Computed values

rev-vdW-DF2 gives atomic H adsorbed on Al/Ni-terminated NiAl(110) precovered with 5.3 CH3 per nm² (0.94 nm² cell) a net Bader charge on the adsorbate of -0.41 e, a work function change on adsorption of -0.05 eV and a highest harmonic wavenumber of the adsorbate of 1140 cm-1. r²SCAN+rVV10 gives SiMe3(OMe) adsorbed on amorphous SiO2 with 4.1 Si-CH3 per nm² (coverage 0.69 per nm², intact) (remark: one small patch, and a learned potential made the glass) a net Bader charge on the adsorbate of 0.02 e and a vacuum level shift on adsorption of 0.02 eV. rev-vdW-DF2 predicts that cyclo-CCCH(O)CCHCH adsorbed on Mo(111) has a net Bader charge on the adsorbate of -2.28 e, a work function change on adsorption (one adsorbate per 1.2 nm²) of -0.07 eV and a highest harmonic wavenumber of the adsorbate of 3080 cm-1. r²SCAN+rVV10 gives NMe3 adsorbed on 4H-SiC(0001), with one OH on each top Si atom (coverage 1.02 per nm², intact) (remark: an idealized termination) a net Bader charge on the adsorbate of 0.08 e and a vacuum level shift on adsorption of -0.58 eV. rev-vdW-DF2 predicts that Zn(dmap) adsorbed on Ni(111) (dmap: 1-dimethylamino-2-propoxide) has a net Bader charge on the adsorbate of -0.04 e, a work function change on adsorption (one adsorbate per 0.85 nm²) of -2.46 eV and a highest harmonic wavenumber of the adsorbate of 3040 cm-1. r²SCAN+rVV10 gives EtNH2 adsorbed on Ru(0001), with a full layer of H in fcc hollows (coverage 0.99 per nm², intact) a net Bader charge on the adsorbate of 0.16 e and a work function change on adsorption of -1.11 eV. rev-vdW-DF2 predicts that Ru(tmm)(CO)3 adsorbed on Ru/Si-terminated CsCl-type RuSi(110) precovered with 2.4 tmm per nm² (1.7 nm² cell, tmm: trimethylenemethane) has a net Bader charge on the adsorbate of -0.03 e, a work function change on adsorption of 0.15 eV and a highest harmonic wavenumber of the adsorbate of 3137 cm-1. rev-vdW-DF2 gives SiI2OCH3 adsorbate on NbSi2(10-12), Si-terminated (remark: some starts fell apart, so it may be short-lived) a net Bader charge on the adsorbate of -0.64 e, a work function change on adsorption (one adsorbate per 1.53 nm²) of -0.40 eV and a highest harmonic wavenumber of the adsorbate of 3057 cm-1. rev-vdW-DF2 predicts that CCHCHC on the (111) surface of iridium precovered with 5.8 oxygen atoms per nm² (1.03 nm² cell) has a net Bader charge on the adsorbate of -0.59 e, a work function change on adsorption of -0.64 eV and a highest harmonic wavenumber of the adsorbate of 3086 cm-1. r²SCAN+rVV10 predicts that ZrCl4 adsorbate on a clean bixbyite In2O3(111) slab (coverage 0.56 per nm², intact) (remark: partly dissociated, with a bond stretched by over 18%; at best metastable, as a reacted form is lower in r2SCAN+rVV10) has a net Bader charge on the adsorbate of -0.14 e and a vacuum level shift on adsorption of 0.67 eV. rev-vdW-DF2 gives Rh(C2H4)Cp adsorbed on Rh(111) a net Bader charge on the adsorbate of -0.22 e, a work function change on adsorption (one adsorbate per 1.01 nm²) of -1.24 eV and a highest harmonic wavenumber of the adsorbate of 3093 cm-1. r²SCAN+rVV10 gives octafluorocyclobutane adsorbed on Si(100)-(2×1), with one F on each dimer atom (coverage 0.85 per nm², intact) a net Bader charge on the adsorbate of -0.01 e and a vacuum level shift on adsorption of -0.02 eV. r²SCAN+rVV10 predicts that HexSH adsorbed on bare RuO2(110) (coverage 0.85 per nm², intact) (remark: the slab's magnetism is unchecked; the slab's magnetism is probably much exaggerated; at best metastable, as a reacted form is lower in r2SCAN+rVV10) has a net Bader charge on the adsorbate of 0.34 e, a work function change on adsorption of -1.23 eV and a magnitude of the adsorbate's Hirshfeld spin moment of 0.00 μB. r²SCAN+rVV10 predicts that BCl3-adsorbed slab of hydroxylated β-Ga2O3(010) with 5.8 terminal OH and 5.8 bridging OH per nm² (coverage 0.73 per nm², intact) (remark: a bond of the surface opens) has a net Bader charge on the adsorbate of 0.02 e and a vacuum level shift on adsorption of 0.53 eV. rev-vdW-DF2 gives Ir(C2H5)F5 adsorbed on Al/Ir-terminated IrAl(110) a net Bader charge on the adsorbate of -1.63 e, a work function change on adsorption (one adsorbate per 1.02 nm²) of 1.01 eV and a highest harmonic wavenumber of the adsorbate of 3006 cm-1. r²SCAN+rVV10 gives Hf(MeCp)2Me(OMe) adsorbed on bare W(110) (coverage 0.67 per nm², intact) (remark: partly dissociated, with a bond stretched by over 18%; at best metastable, as a reacted form is lower in r2SCAN+rVV10) a net Bader charge on the adsorbate of -0.55 e and a work function change on adsorption of -1.72 eV. rev-vdW-DF2 predicts that CH3C(CH)NC on the Ni/Si-terminated (111) surface of NiSi (remark: the surface itself rearranges) has a net Bader charge on the adsorbate of -2.76 e, a work function change on adsorption (one adsorbate per 1.16 nm²) of -0.58 eV and a highest harmonic wavenumber of the adsorbate of 3049 cm-1. rev-vdW-DF2 gives CH3C(CH3)CH3(ads) on Si-terminated WSi2(112), tetragonal phase a net Bader charge on the adsorbate of -0.59 e, a work function change on adsorption (one adsorbate per 1.24 nm²) of -0.23 eV and a highest harmonic wavenumber of the adsorbate of 2991 cm-1. rev-vdW-DF2 gives Al(C2H5)3 adsorbed on Al-terminated RuAl(100) precovered with 2.5 acac per nm² (1.61 nm² cell, acac: acetylacetonate) a net Bader charge on the adsorbate of -0.35 e, a work function change on adsorption of -0.05 eV and a highest harmonic wavenumber of the adsorbate of 3024 cm-1. r²SCAN+rVV10 gives ZnEt2 adsorbed on amorphous Al2O3 with 7.2 OH per nm² (coverage 0.45 per nm², intact) (remark: one small patch, and a learned potential made the glass; the surface is metastable, as it has a lower form; at best metastable, as a reacted form is lower in r2SCAN+rVV10) a net Bader charge on the adsorbate of -0.03 e and a vacuum level shift on adsorption of 0.12 eV. r²SCAN+rVV10 gives SiHMe3 adsorbed on hydroxylated monoclinic HfO2(-111), with 2.3 terminal OH and 2.3 bridging OH per nm² (coverage 0.76 per nm², intact) a net Bader charge on the adsorbate of 0.05 e and a vacuum level shift on adsorption of -0.45 eV. r²SCAN+rVV10 gives AlEt3 adsorbed on a free monolayer of h-BN (coverage 0.74 per nm², intact) a net Bader charge on the adsorbate of -0.02 e and a vacuum level shift on adsorption of 0.17 eV. r²SCAN+rVV10 gives the enol of 2,4-pentanedione on the clean cobalt (0001) surface (coverage 1.19 per nm², intact) a net Bader charge on the adsorbate of -0.76 e, a work function change on adsorption of -1.09 eV and a magnitude of the adsorbate's Hirshfeld spin moment of 0.31 μB. rev-vdW-DF2 gives Sc(Me-amd)2 adsorbed on Sc/Si-terminated ScSi(010) (axes c < a < b) (Me-amd: N,N'-dimethylacetamidinate) (remark: the program warned about an electronic state) a net Bader charge on the adsorbate of -0.90 e, a work function change on adsorption (one adsorbate per 1.6 nm²) of -0.48 eV and a highest harmonic wavenumber of the adsorbate of 3057 cm-1. r²SCAN+rVV10 predicts that SiF4 adsorbed on fluorinated wurtzite ZnO(10-10), with 11.9 F per nm² (coverage 0.75 per nm², intact) (remark: distant slab atoms move, so it may depend on the cell's size; the surface is metastable, as it has a lower form; a bond of the surface opens) has a net Bader charge on the adsorbate of -0.03 e and a vacuum level shift on adsorption of 0.09 eV. r²SCAN+rVV10 gives NF2/Cu(111), clean surface (coverage 1.14 per nm², intact) a net Bader charge on the adsorbate of -0.68 e, a work function change on adsorption of 0.31 eV and a magnitude of the adsorbate's Hirshfeld spin moment of 0.00 μB. r²SCAN+rVV10 predicts that ZrCl4 adsorbed on θ-TaN(0001), with a full layer of NH in the places of the next N (coverage 1.12 per nm², intact) (remark: an idealized termination) has a net Bader charge on the adsorbate of -0.21 e and a work function change on adsorption of 3.34 eV. rev-vdW-DF2 gives Mo(N(CH3)2)2 adsorbed on Mo5Si3(110) terminated by a plane of Si atoms a net Bader charge on the adsorbate of 0.02 e, a work function change on adsorption (one adsorbate per 1.01 nm²) of -1.28 eV and a highest harmonic wavenumber of the adsorbate of 3023 cm-1. rev-vdW-DF2 gives cyclo[CH(Si)CHCHCHCH] adsorbed on Si-terminated MnP-type RhSi(011) (axes b < a < c) a net Bader charge on the adsorbate of -0.61 e, a work function change on adsorption (one adsorbate per 1.58 nm²) of -0.38 eV and a highest harmonic wavenumber of the adsorbate of 3102 cm-1. rev-vdW-DF2 gives CH3CHCHC adsorbate on Mo3Si(110), Si-terminated a net Bader charge on the adsorbate of -1.83 e, a work function change on adsorption (one adsorbate per 1.35 nm²) of -0.24 eV and a highest harmonic wavenumber of the adsorbate of 2995 cm-1. rev-vdW-DF2 predicts that CH3CH2CH2C on the Co/Si-terminated (100) surface of CoSi has a net Bader charge on the adsorbate of -1.50 e, a work function change on adsorption (one adsorbate per 1.17 nm²) of -0.50 eV and a highest harmonic wavenumber of the adsorbate of 3020 cm-1. r²SCAN+rVV10 gives AlCl3 on clean CoSi2(111) with a Si-Co-Si trilayer termination (coverage 0.91 per nm², intact) a net Bader charge on the adsorbate of -0.07 e and a work function change on adsorption of 0.08 eV.